Computed values

At the MACE-MPA-0 (machine-learned potential) level, MnFe3Co3 (space group No. 160) shows a compression modulus of 127 GPa. According to r2SCAN, the (11-20) surface plane of B2PSb (space group No. 160) (slab thickness = 5.2 Å) has a surface energy γ of 1.3 J/m^2. At the SevenNet-0 (machine-learned potential) level, Sc6AsS5 (space group No. 12) shows an atomic volume of 18 Å³/atom. According to PBEsol, a Pt atom occupying a Ni lattice site (PtNi) in YbNi2Si2 (space group No. 139) (substituted fraction x = 1/10) (remark: doubtful: the average over energy may be far from the value at the Fermi level itself, and can even change the other way) has a density of states within about 0.4 eV of the Fermi energy of 2.476 states/eV per atom. According to GAM, a (110)-oriented film of ScPt (thickness ≈ 14 Å, Ni substituted for the outermost Pt) has a workfunction of 3.3 eV. At the PBEsol level, the (110) surface plane of B3 AlAs (slab thickness = 8.0 Å) shows a CBM depth below vacuum of 4.4 eV. In experiments on AlAs (F-43m), the electron affinity is 3.5 eV (approximate value). According to HSE06, a Hf atom occupying a Sc lattice site (HfSc) in ScGe2 (space group No. 15) (substituted fraction x = 1/10) has a density of states within about 0.4 eV of the Fermi energy of 0.303 states/eV per atom. At the r²SCAN+SOC level, RhCu2Al3 (space group No. 123) shows a density of states within about 0.4 eV of the Fermi energy of 0.312 states/eV per atom. At the BEEF-vdW level, a Zn atom occupying a Mo lattice site (ZnMo) in rhombohedral MoB2 (substituted fraction x = 1/8) shows a substitutional energy of 2.9 eV. At the HSE06 level, a Cs atom occupying a K lattice site (CsK) (site 3 of 3) in ordered K1.5Na0.5ZnSn (space group No. 6) (substituted fraction x = 1/12) shows a substitutional energy of 0.1 eV. According to HLE17, the (11-20) surface of CsAcS2 (space group R-3m) (6.6 Å film) has an IP of 4.6 eV. According to PBEsol+SOC, SmCuO2 (space group No. 166) has a density of states within about 0.2 eV of the Fermi energy of 1.376 states/eV per atom, a maximum site-projected spin moment of 5.009 Bohr magnetons and a largest magnitude of the atomic orbital moment μL of 1.800 Bohr magnetons.